Relaxed structures from a DFT study of these cases:
- an O vacancy with added H near the interface of Al2O3 on As-terminated In0.5Ga0.5As(001)
- an O vacancy near the interface of Al2O3 on As-terminated In0.5Ga0.5As(001)

They can include metastable forms and reference structures, such as a clean host or a free molecule. Learned potentials proposed many of the starting structures, and made any amorphous part.

A periodic cell (Al58As56Ga24H5In24O80, net moment 1 μB), relaxed in r2SCAN:
247
Lattice="11.849 0 0 0 11.7451 0 -0.5169 -0.4714 31.2563" pbc="T T T"
As 0.923 0.713 0.215
As 4.117 4.676 0.199
As 7.945 2.049 0.268
As 8.113 7.725 0.251
As 10.627 4.784 0.39
H 5.226 5.694 0.419
As 0.646 6.46 0.496
As 3.457 9.323 0.632
As 9.598 9.678 0.645
In 11.787 2.717 1.568
In 5.777 8.69 1.561
Ga 2.632 11.434 1.605
In 5.701 2.902 1.693
Ga 8.989 5.9 1.846
Ga 8.515 11.715 1.757
Ga 2.603 5.672 1.902
In 11.678 8.568 1.891
As 4.088 1.262 3.012
As 10.076 1.345 3.114
As 7.371 4.383 3.106
As 4.17 7.148 3.174
As 7.245 10.134 3.211
As 1.403 4.074 3.297
As 1.381 10.094 3.302
As 10.117 7.239 3.508
Ga 8.675 2.791 4.569
In 5.643 11.623 4.64
Ga 2.833 2.68 4.677
In 5.698 5.677 4.69
Ga 2.796 8.597 4.668
In 11.575 11.575 4.674
In 11.704 5.601 4.775
Ga 8.638 8.704 4.768
As 1.411 1.248 6.125
As 7.313 1.32 6.07
As 10.01 4.178 6.147
As 4.115 10.104 6.133
As 4.157 4.156 6.16
As 1.444 7.141 6.157
As 7.272 7.18 6.159
As 10.027 10.131 6.2
In 5.754 2.721 7.642
In 11.66 2.729 7.593
Ga 2.78 5.654 7.594
Ga 8.661 5.695 7.589
In 11.657 8.606 7.612
In 5.701 8.654 7.641
Ga 2.75 11.533 7.615
Ga 8.656 11.611 7.594
As 4.134 1.244 9.083
As 10.047 1.28 9.059
As 1.393 4.22 9.055
As 7.32 4.239 9.087
As 4.117 7.125 9.059
As 10.034 7.138 9.063
As 1.401 10.073 9.089
As 7.319 10.134 9.071
Ga 2.766 2.747 10.502
Ga 8.708 2.764 10.513
In 11.612 5.65 10.542
Ga 2.757 8.566 10.536
Ga 8.679 8.642 10.519
In 11.643 11.556 10.534
In 5.689 5.681 10.563
In 5.739 11.556 10.597
As 1.383 1.325 11.965
As 7.352 1.344 12.005
As 4.113 4.173 12.023
As 10.06 4.153 12.039
As 1.358 7.113 11.996
As 7.285 7.183 11.981
As 4.167 9.995 11.987
As 10.066 10.079 11.994
Ga 2.784 11.541 13.296
Ga 8.756 -0.116 13.424
Ga 8.628 5.664 13.375
In 5.772 2.78 13.537
Ga 2.679 5.603 13.455
In -0.198 8.607 13.489
In -0.173 2.72 13.576
In 5.736 8.582 13.594
As 4.129 1.19 14.798
As 9.952 7.091 14.834
As 1.42 10.2 14.805
As 3.998 7.044 14.929
As 7.399 10.217 14.877
As 7.296 4.358 15.012
As 10.117 1.221 15.056
As 1.403 4.179 15.099
Ga 8.774 8.723 16.289
Ga 2.837 8.8 16.253
Ga 2.763 2.462 16.415
Ga 8.765 2.872 16.352
In 11.534 5.719 16.401
In 5.628 11.492 16.381
In 5.53 5.655 16.565
In -0.108 11.464 16.59
As 0.729 7.916 17.468
As 6.564 7.921 17.525
H 8.418 0.304 17.725
As 7.332 1.362 17.717
As 2.062 0.567 17.82
As 4.52 3.475 17.794
As 10.626 9.418 17.897
As 4.632 9.55 17.857
As 9.961 4.454 18.107
H 1.048 7.607 18.918
Al 2.977 4.022 19.45
O 9.626 -0.142 19.742
Al 8.829 5.96 19.719
O 1.388 4.749 19.783
Al -0.245 3.902 19.877
O 7.047 5.942 19.921
Al 6.938 7.928 19.924
O -0.026 2.105 20.012
Al 1.524 1.156 20.094
Al 7.472 1.81 20.134
O 6.934 9.707 20.159
O 4.54 0.427 20.309
O 8.795 7.688 20.33
Al 10.391 1.164 20.506
O 9.108 2.45 20.547
Al 8.351 10.741 20.49
O 3.855 5.218 20.558
Al 5.651 10.913 20.641
Al 4.504 2.057 20.698
O 2.723 2.565 20.669
O 6.128 2.862 20.706
Al 5.547 5.77 20.845
O 7.156 0.247 20.949
Al 2.154 5.907 21.064
O 5.496 7.542 21.084
O 1.096 -0.019 21.303
O 2.665 7.585 21.419
O 11.058 4.006 21.625
O 0.421 6.464 21.626
Al 9.863 8.32 21.638
H 8.738 4.914 21.864
O -0.292 8.959 21.857
O 9.143 9.95 21.868
Al 4.188 8.358 22.005
O 4.762 10.085 22.013
Al 9.344 3.33 22.105
O 10.458 0.854 22.294
O 6.304 5.147 22.389
Al 1.106 7.927 22.396
Al 0.664 10.471 22.376
O 4.422 2.705 22.476
Al 6.181 3.343 22.471
O 1.995 4.807 22.509
Al 0.193 5.066 22.65
O 7.806 2.596 22.703
Al 2.713 3.228 22.714
O 9.267 7.161 22.924
Al 7.893 5.924 22.981
O 1.944 9.47 23.044
Al 9.743 10.942 23.195
O 1.239 2.47 23.311
Al 11.423 1.882 23.383
Al 4.807 11.015 23.583
O 10.123 3.047 23.747
O 4.13 7.762 23.715
O 5.895 0.784 23.753
O 11.411 10.819 23.808
O 8.48 0.06 24.039
O 3.537 0.548 24.118
Al 7.471 1.509 24.055
O 1.256 7.361 24.096
O 7.104 7.12 24.221
O 6.101 3.184 24.323
O -0.392 5.232 24.34
Al 4.635 1.973 24.444
O 6.154 10.043 24.37
O 8.306 4.9 24.451
O 9.084 9.459 24.5
O 3.235 3.322 24.616
Al 8.84 7.743 24.595
Al 2.604 8.617 24.566
Al 5.41 7.218 24.791
O 3.791 10.005 24.852
O -0.002 1.432 25.046
Al 9.974 4.36 24.96
Al 7.743 10.457 24.958
Al 1.552 2.422 25.218
Al 6.676 4.624 25.157
O 5.133 5.511 25.273
Al 0.838 6.144 25.325
Al -0.12 -0.256 25.414
Al 3.035 -0.27 25.677
O 7.9 1.694 25.841
Al 3.611 4.639 25.811
O 2.494 5.931 25.938
O 9.619 6.983 25.92
O 1.37 10.754 25.923
Al 5.344 9.878 25.993
O 1.001 3.711 26.25
O 2.473 1.324 26.294
O 4.952 1.98 26.272
O 5.346 8.12 26.322
O 2.271 8.464 26.328
O 10.325 0.066 26.493
O 9.866 3.489 26.492
Al 9.535 1.697 26.628
O 7.139 10.269 26.594
Al 6.556 2.327 26.813
O 6.806 4.091 26.795
O 0.318 6.745 26.913
O 4.433 11.13 26.886
Al 10.594 7.573 27.242
O 11.16 9.272 27.26
Al 1.157 9.572 27.341
O 3.534 3.875 27.454
Al 2.168 7.003 27.484
Al 3.514 2.053 27.551
Al 1.119 3.673 27.986
Al 10.645 10.843 27.999
Al 5.222 7.637 28.054
O 3.854 6.542 28.255
O 8.442 8.463 28.343
Al 7.719 10.021 28.258
O 9.392 1.94 28.402
Al 9.707 3.717 28.357
Al 6.764 4.862 28.38
O 6.604 6.598 28.425
O 0.491 11.148 28.362
O 6.911 2.029 28.473
O 1.871 2.149 28.629
O -0.473 4.118 28.699
O 1.702 5.316 28.697
O 1.783 8.461 28.664
O 9.069 11.117 28.735
Al 4.767 11.224 28.654
O 8.474 4.93 28.778
O 10.359 6.766 28.828
O 4.716 9.173 28.79
O 4.469 1.348 28.91
Al 3.632 4.905 28.984
O 6.566 11.169 29.012
Al 8.459 6.869 29.102
Al 8.012 0.802 29.237
O 5.433 4.112 29.245
O 2.992 11.049 29.195
Al -0.06 5.754 29.342
Al 1.569 0.471 29.357
Al 3.07 9.285 29.593
Al 5.669 2.365 29.74
H 9.514 9.415 30.475

A periodic cell (Al58As56Ga24H5In24O80, net moment 1 μB), relaxed in r2SCAN:
247
Lattice="11.849 0 0 0 11.7451 0 -0.5169 -0.4714 31.2563" pbc="T T T"
As 0.895 0.708 0.231
As 7.961 2.123 0.167
As 4.159 4.723 0.213
As 8.127 7.772 0.263
As 10.658 4.845 0.41
H 5.263 5.754 0.394
As 0.686 6.513 0.522
As 9.627 9.723 0.633
As 3.447 9.342 0.651
In 11.812 2.755 1.558
In 5.751 2.933 1.65
In 5.785 8.741 1.565
Ga 2.644 11.469 1.608
Ga 8.54 0.035 1.717
Ga 2.645 5.718 1.911
Ga 9.014 5.942 1.863
In 11.708 8.621 1.9
As 4.129 1.302 2.991
As 10.094 1.394 3.105
As 7.402 4.409 3.102
As 4.206 7.191 3.192
As 7.283 10.184 3.192
As 1.441 4.105 3.29
As 1.411 10.136 3.32
As 10.153 7.283 3.513
Ga 8.707 2.831 4.578
In 5.678 11.664 4.628
Ga 2.877 2.713 4.665
In 5.741 5.708 4.69
Ga 2.831 8.638 4.684
In 11.597 11.623 4.671
In 11.746 5.637 4.769
Ga 8.673 8.748 4.764
As 1.456 1.282 6.119
As 7.351 1.349 6.074
As 4.161 10.146 6.141
As 4.203 4.183 6.157
As 10.057 4.216 6.154
As 1.485 7.17 6.165
As 7.325 7.208 6.156
As 10.067 10.165 6.201
Ga 8.7 -0.105 7.596
In 5.799 2.755 7.648
In 11.714 2.764 7.592
Ga 2.833 5.683 7.593
Ga 8.715 5.733 7.604
In 11.702 8.642 7.618
In 5.756 8.684 7.63
Ga 2.793 11.576 7.624
As 4.184 1.282 9.102
As 10.106 1.303 9.052
As 1.456 4.245 9.059
As 7.378 4.262 9.095
As 4.185 7.149 9.051
As 10.091 7.177 9.088
As 1.451 10.105 9.1
As 7.373 10.153 9.073
In -0.162 -0.159 10.55
Ga 2.822 2.788 10.531
Ga 8.772 2.776 10.511
In -0.162 5.679 10.546
Ga 2.836 8.598 10.522
Ga 8.729 8.679 10.546
In 5.749 5.706 10.569
In 5.793 11.57 10.594
As 1.443 1.343 11.979
As 7.419 1.343 12.001
As 10.134 4.163 12.024
As 1.466 7.136 11.979
As 7.345 7.197 12.001
As 4.234 10.013 11.999
As 10.1 10.133 12.035
As 4.181 4.218 12.059
Ga 2.854 -0.179 13.31
Ga 8.708 5.663 13.365
In -0.103 8.631 13.427
Ga 8.768 -0.086 13.505
In 5.831 2.761 13.52
Ga 2.776 5.678 13.508
In -0.1 2.754 13.584
In 5.807 8.605 13.615
As 4.229 1.167 14.816
As 10.109 7.076 14.757
As 1.475 10.205 14.784
As 7.371 4.327 14.979
As 4.087 7.127 15.028
As 7.464 10.182 14.965
As 10.185 1.288 15.111
As 1.498 4.197 15.099
Ga 8.98 8.669 16.239
Ga 2.839 8.858 16.338
Ga 2.869 2.473 16.404
Ga 8.757 2.868 16.41
In -0.241 5.701 16.388
In 5.639 5.629 16.547
In 5.635 11.391 16.46
In -0.033 11.454 16.566
As 7.181 7.532 17.511
As 0.777 7.894 17.473
As 7.345 1.317 17.724
H 8.468 0.291 17.778
As 2.151 0.552 17.82
As 4.597 3.494 17.81
As 10.718 9.421 17.89
As 10.05 4.455 18.119
As 4.061 10.073 18.096
H 1.119 7.611 18.923
Al 8.496 6.151 18.985
Al 3.011 4.003 19.451
O 0.007 2.066 19.831
O 1.419 4.743 19.759
Al -0.178 3.849 19.856
Al 6.885 7.877 19.93
O 9.689 11.432 19.901
O 6.99 5.87 19.966
Al 1.544 1.131 20.089
Al 7.446 1.751 20.125
O 8.843 7.5 20.227
O 6.902 9.635 20.151
O 4.474 0.405 20.435
Al 10.437 1.124 20.413
O 9.087 2.367 20.408
O 3.845 5.191 20.593
Al 8.32 10.659 20.568
Al 5.582 10.848 20.602
O 2.727 2.55 20.651
Al 4.487 2.035 20.79
O 6.126 2.782 20.766
O 7.115 0.174 20.922
Al 5.526 5.712 20.896
Al 2.14 5.899 21.053
O 5.462 7.493 21.112
O 0.917 -0.02 21.252
O 2.622 7.585 21.412
O 11.124 3.958 21.575
H 8.861 4.576 21.636
O 0.379 6.442 21.608
Al 9.801 8.135 21.553
O 11.44 8.892 21.854
O 9.002 9.711 21.924
Al 4.155 8.33 22.017
O 4.737 10.046 22.029
Al 9.489 2.963 22.096
O 10.472 1.308 22.183
Al 0.504 10.449 22.311
O 6.365 5.053 22.386
Al 1.054 7.922 22.369
O 4.415 2.712 22.528
Al 6.24 3.236 22.536
O 2.002 4.844 22.522
Al 0.189 5.032 22.642
Al 8.097 5.561 22.62
O 7.862 2.429 22.729
Al 2.738 3.289 22.799
O 9.095 7.032 22.864
O 1.82 9.512 22.999
O 1.271 2.51 23.329
Al -0.382 1.983 23.418
Al 9.566 10.312 23.45
Al 4.762 11.016 23.584
O 4.023 7.774 23.729
O 11.226 10.793 23.746
O 5.903 0.771 23.766
O 10.179 3.124 23.82
Al 7.56 1.282 24.026
O 8.442 -0.251 24.087
O 3.543 0.577 24.139
O 1.182 7.422 24.084
O 8.364 4.934 24.295
O -0.373 5.274 24.324
O 6.105 3.264 24.354
O 6.037 9.976 24.413
Al 4.656 2.007 24.465
Al 2.491 8.676 24.549
O 6.903 6.85 24.623
Al 8.645 7.323 24.642
O 8.896 9.1 24.618
O 3.199 3.311 24.654
O 3.691 10.025 24.84
Al 5.179 7.17 24.905
O 0.036 1.389 25.012
Al 9.973 4.459 24.996
Al 6.636 4.895 25.013
Al 7.611 10.229 25.057
Al 1.556 2.403 25.242
Al -0.187 -0.274 25.349
O 4.927 5.466 25.286
Al 0.777 6.23 25.324
Al 2.976 -0.255 25.673
O 7.934 1.669 25.756
Al 3.486 4.615 25.861
O 9.627 6.712 25.936
O 1.297 10.738 25.866
O 2.394 5.932 25.97
Al 5.194 9.843 26.03
O 2.451 1.308 26.33
O 4.941 2.025 26.276
O 0.966 3.656 26.28
O 2.192 8.464 26.316
O 10.292 0.07 26.447
O 5.122 8.112 26.389
O 9.83 3.521 26.498
Al 9.533 1.725 26.593
Al 6.583 2.482 26.62
O 6.846 4.25 26.663
O 7.005 10.129 26.665
O 0.258 6.776 26.929
O 4.349 11.131 26.903
O 11.083 9.255 27.207
Al 10.502 7.538 27.265
Al 1.086 9.561 27.317
O 3.442 3.858 27.498
Al 2.096 7.006 27.506
Al 3.508 2.039 27.568
Al 10.598 10.836 27.95
Al 1.092 3.648 28.012
Al 5.14 7.646 28.116
O 6.907 2.064 28.296
Al 9.67 3.724 28.342
Al 6.737 4.918 28.291
O 3.782 6.545 28.298
O 8.504 8.425 28.295
Al 7.685 9.967 28.296
O 0.443 11.124 28.341
O 9.386 1.93 28.371
O 6.563 6.651 28.448
O 1.839 2.124 28.66
O 11.339 4.087 28.724
O 1.645 5.306 28.726
O 1.737 8.486 28.662
O 9.023 11.106 28.677
Al 4.734 11.232 28.671
O 8.429 4.936 28.781
O 4.672 9.197 28.839
O 4.474 1.348 28.917
O 10.338 6.736 28.868
Al 3.59 4.902 29.006
O 6.544 11.171 29.01
Al 7.972 0.822 29.125
Al 8.449 6.855 29.139
O 5.425 4.129 29.161
O 2.952 11.071 29.218
Al 1.515 0.459 29.356
Al -0.099 5.714 29.39
Al 5.723 2.392 29.615
Al 3.009 9.311 29.609
H 9.56 9.434 30.463

A periodic cell (Al58As56Ga24H5In24O80, charge -1), relaxed in r2SCAN:
247
Lattice="11.849 0 0 0 11.7451 0 -0.5169 -0.4714 31.2563" pbc="T T T"
As 0.94 0.737 0.233
As 7.944 2.1 0.168
As 4.162 4.716 0.196
As 8.122 7.733 0.261
As 10.667 4.85 0.405
H 5.264 5.748 0.376
As 0.692 6.512 0.493
As 3.482 9.363 0.642
As 9.609 9.697 0.632
In 11.817 2.765 1.562
In 5.806 8.723 1.56
Ga 2.667 11.479 1.611
Ga 8.532 0.02 1.71
In 5.748 2.949 1.652
Ga 2.645 5.718 1.894
Ga 9.02 5.942 1.869
In 11.706 8.616 1.885
As 4.134 1.315 3.009
As 10.088 1.392 3.099
As 7.401 4.414 3.114
As 4.2 7.193 3.188
As 7.274 10.186 3.202
As 1.439 4.12 3.297
As 1.409 10.138 3.309
As 10.154 7.291 3.521
Ga 8.702 2.83 4.582
In 5.675 11.667 4.643
Ga 2.868 2.725 4.676
In 5.731 5.717 4.697
Ga 2.822 8.641 4.683
In 11.594 11.625 4.668
In 11.738 5.644 4.782
Ga 8.666 8.758 4.771
As 1.437 1.295 6.128
As 7.339 1.361 6.09
As 4.147 10.152 6.15
As 4.186 4.2 6.173
As 10.041 4.225 6.164
As 1.473 7.183 6.178
As 7.303 7.228 6.169
As 10.055 10.182 6.211
Ga 8.685 -0.09 7.617
In 11.693 2.773 7.613
Ga 2.812 5.696 7.616
Ga 8.691 5.747 7.612
In 11.682 8.655 7.63
Ga 2.775 11.584 7.632
In 5.78 2.768 7.663
In 5.734 8.699 7.662
As 4.157 1.296 9.112
As 10.078 1.325 9.083
As 1.426 4.263 9.084
As 7.346 4.288 9.11
As 4.149 7.168 9.083
As 10.061 7.195 9.096
As 1.426 10.123 9.111
As 7.352 10.178 9.103
Ga 8.735 2.811 10.539
In 5.768 -0.14 10.625
In 11.668 -0.144 10.571
Ga 2.794 2.796 10.551
In 5.719 5.729 10.602
In 11.643 5.699 10.569
Ga 2.783 8.611 10.558
Ga 8.709 8.696 10.576
As 1.402 1.369 12.009
As 7.38 1.396 12.038
As 1.382 7.166 12.026
As 7.322 7.218 12.029
As 4.197 10.035 12.005
As 4.141 4.229 12.076
As 10.087 4.201 12.061
As 10.096 10.145 12.062
Ga 2.81 -0.174 13.324
Ga 8.672 5.699 13.436
Ga 8.767 -0.047 13.502
Ga 2.699 5.672 13.509
In -0.16 2.777 13.619
In 5.807 2.828 13.589
In -0.171 8.643 13.55
In 5.769 8.633 13.627
As 4.153 1.224 14.811
As 1.464 10.232 14.85
As 9.975 7.135 14.903
As 7.426 10.251 14.924
As 4.04 7.106 14.97
As 10.129 1.316 15.144
As 1.395 4.25 15.137
As 7.332 4.402 15.079
Ga 2.887 8.842 16.331
In 5.64 -0.22 16.41
Ga 2.794 2.539 16.407
Ga 8.763 8.744 16.382
Ga 8.715 2.902 16.491
In 11.524 5.762 16.508
In -0.087 -0.247 16.622
In 5.574 5.744 16.632
As 0.768 7.955 17.521
As 6.659 7.932 17.678
H 8.418 0.308 17.762
As 2.099 0.62 17.792
As 7.318 1.353 17.793
As 4.556 3.527 17.755
As 10.663 9.462 17.943
As 4.742 9.568 17.922
As 9.973 4.44 18.205
H 1.086 7.669 18.974
Al 2.969 3.905 19.434
O 1.363 4.624 19.734
O 9.578 -0.277 19.769
Al -0.212 3.717 19.842
O 6.897 5.823 19.888
O -0.038 1.937 20.036
Al 1.54 1.038 20.097
Al 8.66 5.588 20.067
Al 7.435 1.706 20.242
Al 6.989 7.726 20.185
O 4.5 0.294 20.33
O 9.009 7.362 20.302
O 6.956 9.523 20.28
Al 10.353 1.024 20.538
O 9.104 2.317 20.538
O 3.759 5.093 20.568
Al 8.33 10.602 20.559
Al 5.606 10.74 20.602
O 2.716 2.46 20.66
O 6.04 2.741 20.712
Al 4.461 1.899 20.792
O 7.105 0.105 20.949
Al 5.413 5.702 20.855
O 5.233 7.457 20.918
Al 2.079 5.807 21.027
O 1.17 -0.153 21.292
O 2.572 7.48 21.411
O 11.047 3.956 21.531
O 0.339 6.395 21.591
Al 9.911 8.14 21.648
O -0.282 8.889 21.84
H 7.275 7.307 21.924
O 9.153 9.767 21.883
Al 9.231 3.469 21.957
Al 4.085 8.278 21.98
O 4.71 9.985 22.011
O 10.494 0.641 22.293
O 6.161 5.074 22.394
Al 1.065 7.83 22.402
Al 0.658 10.38 22.376
O 4.366 2.606 22.516
Al 6.132 3.297 22.468
O 1.912 4.723 22.481
O 7.75 2.516 22.6
Al 0.122 5 22.613
Al 2.657 3.164 22.724
Al 7.864 5.995 22.749
O 9.409 7.074 23.029
O 1.938 9.371 23.043
Al 9.743 10.74 23.228
Al 11.351 1.805 23.324
O 1.191 2.362 23.293
O 10.069 2.989 23.595
Al 4.779 10.943 23.561
O 5.883 0.722 23.736
O 4.087 7.7 23.705
O 11.416 10.671 23.846
O 8.461 -0.072 23.988
Al 7.493 1.41 23.956
O 3.526 0.489 24.104
O 1.214 7.268 24.102
O 8.32 4.834 24.227
O 6.087 3.168 24.316
O 11.432 5.137 24.312
Al 4.619 1.932 24.406
O 7.081 6.923 24.406
O 6.112 9.961 24.36
O 9.039 9.334 24.544
O 3.164 3.279 24.595
Al 8.832 7.594 24.64
Al 2.574 8.539 24.56
Al 9.914 4.284 24.824
Al 5.356 7.172 24.802
O 3.75 9.949 24.852
Al 7.704 10.359 24.947
O -0.11 1.398 25.029
Al 6.679 4.741 24.986
Al 1.484 2.379 25.192
O 5.047 5.468 25.243
Al 0.797 6.036 25.329
Al -0.146 -0.307 25.4
Al 3.005 -0.309 25.655
O 7.918 1.658 25.731
Al 3.573 4.589 25.78
O 2.458 5.881 25.949
O 1.343 10.735 25.949
O 9.584 6.876 26.001
Al 5.296 9.836 25.984
O 4.922 1.974 26.233
O 0.957 3.677 26.23
O 2.43 1.292 26.259
O 5.275 8.084 26.327
O 2.219 8.423 26.32
O 9.848 3.451 26.383
O 10.293 -0.013 26.469
Al 9.547 1.649 26.527
Al 6.563 2.393 26.627
O 7.089 10.221 26.588
O 6.844 4.157 26.652
O 0.303 6.673 26.929
O 4.397 11.108 26.87
Al 10.597 7.51 27.256
O 11.141 9.214 27.27
Al 1.13 9.538 27.343
O 3.483 3.835 27.433
Al 3.495 2.018 27.501
Al 2.142 6.969 27.467
Al 1.095 3.636 27.967
Al 10.605 10.79 27.981
Al 5.192 7.611 28.054
Al 9.681 3.704 28.217
O 9.381 1.922 28.303
O 6.895 2.035 28.307
Al 6.757 4.851 28.269
O 3.822 6.516 28.255
Al 7.674 10.007 28.253
O 6.585 6.583 28.42
O 8.4 8.459 28.388
O 0.441 11.107 28.384
O 1.835 2.106 28.603
Al 4.741 11.221 28.63
O 11.332 4.085 28.657
O 8.459 4.899 28.723
O 1.679 5.251 28.718
O 1.774 8.435 28.665
O 9.033 11.106 28.708
O 4.701 9.153 28.791
O 4.447 1.335 28.877
O 10.339 6.742 28.857
Al 3.612 4.869 28.953
O 6.535 11.183 28.986
Al 7.992 0.825 29.117
Al 8.434 6.843 29.086
O 5.428 4.096 29.152
O 2.965 11.032 29.178
Al 1.537 0.445 29.337
Al -0.093 5.701 29.345
Al 5.695 2.355 29.607
Al 3.057 9.271 29.584
H 9.522 9.412 30.459

A periodic cell (Al58As56Ga24H5In24O80, charge +1), relaxed in r2SCAN:
247
Lattice="11.849 0 0 0 11.7451 0 -0.5169 -0.4714 31.2563" pbc="T T T"
As 0.872 0.691 0.234
As 7.976 2.112 0.197
As 4.158 4.718 0.234
As 8.119 7.774 0.262
As 10.646 4.835 0.419
H 5.264 5.745 0.427
As 0.675 6.501 0.54
As 9.619 9.72 0.64
As 3.43 9.326 0.664
In 11.799 2.743 1.558
In 5.772 8.737 1.565
Ga 2.623 11.456 1.609
Ga 8.534 0.025 1.731
In 5.742 2.915 1.661
Ga 2.632 5.711 1.924
Ga 8.999 5.936 1.862
In 11.694 8.612 1.903
As 4.108 1.291 2.986
As 10.085 1.388 3.112
As 7.388 4.403 3.1
As 4.193 7.187 3.194
As 7.267 10.176 3.194
As 1.425 4.092 3.291
As 1.392 10.128 3.321
As 10.133 7.278 3.511
Ga 8.691 2.827 4.57
In 5.656 11.656 4.619
Ga 2.861 2.701 4.659
In 5.725 5.699 4.682
Ga 2.811 8.632 4.676
In 11.581 11.612 4.668
In 11.725 5.627 4.756
Ga 8.653 8.74 4.758
As 1.438 1.271 6.112
As 7.328 1.345 6.059
As 4.183 4.177 6.146
As 10.035 4.214 6.145
As 1.461 7.164 6.149
As 7.303 7.201 6.148
As 4.134 10.145 6.13
As 10.045 10.158 6.193
Ga 8.673 -0.108 7.572
In 5.78 2.751 7.629
In 11.693 2.756 7.565
Ga 2.81 5.679 7.566
Ga 8.693 5.729 7.588
In 11.677 8.633 7.597
In 5.726 8.68 7.603
Ga 2.77 11.569 7.616
As 10.08 1.301 9.025
As 1.431 4.243 9.027
As 4.157 7.146 9.026
As 7.338 10.152 9.043
As 4.161 1.287 9.086
As 7.355 4.258 9.081
As 10.063 7.176 9.074
As 1.423 10.092 9.087
Ga 2.799 2.802 10.494
Ga 8.755 2.772 10.481
In 5.727 5.714 10.534
In 11.659 5.665 10.509
Ga 2.805 8.581 10.496
Ga 8.683 8.677 10.506
In 11.65 11.577 10.514
In 5.771 11.574 10.562
As 1.405 1.358 11.923
As 7.403 1.343 11.975
As 4.154 4.237 12.031
As 10.106 4.163 12.003
As 1.438 7.105 11.959
As 7.319 7.193 11.982
As 4.206 10.011 11.956
As 10.039 10.136 11.993
Ga 2.813 -0.168 13.219
Ga 8.68 5.656 13.343
In -0.196 8.584 13.334
Ga 8.732 -0.088 13.485
In -0.128 2.75 13.542
In 5.839 2.808 13.458
Ga 2.759 5.673 13.501
In 5.774 8.613 13.568
As 1.37 10.209 14.62
As 4.242 1.166 14.695
As 10.078 7.051 14.751
As 7.434 10.17 14.948
As 7.353 4.335 14.976
As 4.051 7.165 15.007
As 10.151 1.309 15.095
As 1.48 4.151 15.092
Ga 8.941 8.651 16.223
Ga 2.721 8.926 16.172
Ga 2.966 2.464 16.298
Ga 8.73 2.878 16.431
In -0.252 5.678 16.376
In -0.118 11.371 16.433
In 5.625 11.454 16.385
In 5.61 5.66 16.51
As 0.752 7.9 17.406
As 7.134 7.559 17.523
As 2.087 0.501 17.748
H 8.449 0.274 17.772
As 7.333 1.309 17.751
As 4.605 3.521 17.755
As 10.689 9.407 17.859
As 3.738 10.368 17.903
As 10.05 4.464 18.134
H 1.164 7.666 18.847
Al 8.493 6.175 18.982
Al 3.044 4.008 19.425
O 0.045 2.058 19.778
O 1.448 4.741 19.759
Al -0.147 3.851 19.862
O 9.733 11.443 19.887
O 7.005 5.891 19.977
Al 6.908 7.9 19.959
Al 1.573 1.104 20.056
Al 7.47 1.758 20.16
O 8.849 7.535 20.222
O 6.903 9.675 20.151
O 4.554 0.379 20.421
Al 10.469 1.139 20.406
O 9.113 2.375 20.418
O 2.775 2.486 20.465
O 3.871 5.195 20.572
Al 8.375 10.662 20.561
Al 4.481 2.007 20.808
O 6.12 2.76 20.78
Al 5.691 10.899 20.76
Al 5.542 5.73 20.904
O 7.205 0.187 21.008
Al 2.168 5.902 21.048
O 5.475 7.518 21.122
O 0.955 -0.029 21.236
O 2.649 7.589 21.415
O 11.17 3.945 21.584
O 0.405 6.437 21.611
Al 9.823 8.129 21.563
H 8.896 4.584 21.657
O 11.466 8.887 21.844
O 9.027 9.71 21.922
Al 9.514 2.966 22.111
Al 4.168 8.34 22.05
O 4.772 10.057 22.083
O 10.523 1.322 22.175
Al 0.526 10.448 22.309
O 6.376 5.051 22.381
Al 1.078 7.921 22.373
O 4.376 2.729 22.517
Al 6.234 3.237 22.543
O 2.048 4.881 22.54
Al 8.107 5.551 22.646
O 7.875 2.446 22.738
Al 0.221 5.032 22.656
O 9.105 7.029 22.868
Al 2.782 3.377 22.963
O 1.849 9.515 22.999
Al -0.342 2.001 23.422
O 1.301 2.571 23.367
Al 9.576 10.315 23.454
Al 4.77 11.022 23.643
O 11.241 10.779 23.742
O 5.913 0.788 23.758
O 10.202 3.122 23.835
O 4.039 7.775 23.752
Al 7.576 1.291 24.034
O 8.46 -0.243 24.095
O 1.191 7.435 24.093
O 3.562 0.585 24.189
O 8.373 4.92 24.314
O -0.352 5.274 24.335
O 6.09 3.275 24.351
Al 4.684 2 24.52
O 6.057 10.003 24.452
O 6.917 6.845 24.624
Al 2.499 8.684 24.572
O 8.906 9.105 24.62
O 3.235 3.319 24.733
Al 8.657 7.327 24.652
Al 5.198 7.173 24.928
O 3.707 10.023 24.869
O 0.086 1.355 24.989
Al 9.991 4.458 25.017
Al 6.648 4.886 25.042
Al 7.639 10.243 25.085
Al 1.563 2.384 25.298
O 4.943 5.474 25.327
Al 0.773 6.258 25.343
Al -0.172 -0.296 25.351
Al 2.99 -0.264 25.718
O 7.939 1.668 25.77
Al 3.511 4.635 25.93
O 9.64 6.713 25.941
O 1.313 10.721 25.872
O 2.38 5.916 25.991
Al 5.222 9.843 26.069
O 4.967 2.015 26.317
O 0.956 3.623 26.327
O 2.206 8.45 26.334
O 2.47 1.297 26.379
O 5.146 8.113 26.411
O 10.315 0.08 26.452
O 9.84 3.517 26.517
Al 9.539 1.724 26.615
Al 6.604 2.466 26.674
O 6.854 4.234 26.687
O 7.035 10.125 26.692
O 0.252 6.793 26.946
O 4.371 11.125 26.936
O 11.092 9.266 27.211
Al 10.483 7.554 27.291
Al 1.094 9.548 27.331
O 3.456 3.851 27.543
Al 2.092 6.994 27.535
Al 3.521 2.032 27.62
Al 10.624 10.847 27.961
Al 1.1 3.639 28.055
Al 5.148 7.639 28.139
O 6.928 2.05 28.34
Al 6.749 4.915 28.314
O 3.793 6.532 28.308
O 8.551 8.404 28.274
Al 7.721 9.95 28.318
O 0.47 11.124 28.346
O 9.401 1.922 28.391
Al 9.683 3.716 28.37
O 6.577 6.65 28.46
O 1.862 2.121 28.703
O 1.648 5.314 28.742
O 1.743 8.48 28.678
O 9.049 11.098 28.693
Al 4.756 11.22 28.709
O 11.349 4.08 28.758
O 8.441 4.931 28.795
O 10.349 6.728 28.888
O 4.68 9.188 28.862
O 4.499 1.338 28.955
Al 3.604 4.901 29.046
O 6.571 11.146 29.038
Al 7.992 0.804 29.162
O 5.444 4.123 29.191
Al 8.467 6.844 29.155
O 2.97 11.067 29.246
Al 1.528 0.45 29.383
Al -0.093 5.713 29.411
Al 3.013 9.305 29.628
Al 5.742 2.388 29.657
H 9.559 9.435 30.472
